Computed values

Task: estimate the GGA-PBEsol result for trigonal IrCdRbCl6 (space group P312) (remark: doubtful).
Answer: electron band mass 4.72 m_e

Q: What does r²SCAN+rVV10 give for the (001) monoclinic Sn3AsTe2 surface (space group C2/m) (film 19.7 angstroms in thickness) (remark: doubtful: it includes the strain energy of another functional's geometry)?
A: The surface energy is 0.37 J m⁻².